Simulation summary

[WC] trigonal ordered Sc0.5In0.5N in P3m1, No. 156: electron effective mass = 0.19 electron masses